clean InN(0001̄) 2x2, In adatom model, reaction In(CH3)3(g) → In(CH3)2* + CH3* (dissociative adsorption; In(CH3)2 goes to the N rest atom and CH3 to the In adatom) at an adatom and the nearest rest atom (bare In and bare N), cell cross-section 1.30 nm² parallel to the surface; r²SCAN+rVV10 (remark: this method missed its lab check on barriers; no saddle was found); activation energy from the start of the reaction path: 0.00 eV